{"compound": "WMoS4", "space_group": "P-6m2", "system": "As substituting for S (next to 3 W), under -3% of biaxial strain in the (0001) plane, 25% As", "method": "DFT (r2SCAN)", "calculated occupied-unoccupied gap [eV]": 0.000}
{"compound": "ZrPtS2Se2", "space_group": "Pm, monoclinic", "system": "2D sheet, 1L nanosheet", "method": "DFT (LDA)", "remark": "doubtful", "electron affinity [eV]": 5.2}